Computed values

AlGa3S4I4 [Cm] by HSE06+D3 → mean electron effective mass 0.39 m_e
C₇H₅NS₅ [P1̄], -1.5% [100] uniaxial strain by r²SCAN+D3(BJ) → mean electron effective mass 1.68 m_e
HfGeO4 [I41/amd] by DFT (r2SCAN) → mean electron effective mass 0.47 m_e
AgScSe₂ [P3m1] by DFT (LDA) → mean electron effective mass 0.84 m_e